Formula  Case  Theory  Remark  Si(attacked)–N(molecule) distance [Å]
amorphous SiCN:H with a hydrogen content of 21 at.% (simulation cell Si₄₆N₃₂C₂₆H₂₈)  reaction Si-H + NH3 → Si-NH2 + H2 of one molecule with one Si-H bond, at one 1.47 Å bond picked as typical, with the attacked Si bonded to 1 H, 2 N and 1 C, and the leaving H to 1 Si, in the product  r2SCAN+rVV10  the glass is a bond-switching model  1.72
OSG network (SiCOH) of composition Si₂₂C₂₂O₃₃H₆₆ with as many CH3 groups as silicon atoms  reaction Si-CH3 + NH3 → Si-NH2 + CH4 of one molecule with one Si-CH3 bond, product state for one representative 1.85 Å Si–C bond, attacked Si initially coordinated by 3 O and 1 C, leaving C by 3 H and 1 Si at 110°, 111° and 112° to that bond  r2SCAN+rVV10  the glass is a bond-switching model  1.70